compound & theory & remark & E$_b$ at the lowest-energy site, relative to the free atom (positive = bound) [eV] \\
\hline
single Sr atom on freestanding pristine monolayer 1T-HfS$_2$ & rev-vdW-DF2 on r2SCAN+rVV10 geometries & the same calculation in r2SCAN+rVV10 missed its lab check & 3.39 \\